L10 FeAu | r²SCAN | formation energy 0.11 eV/atom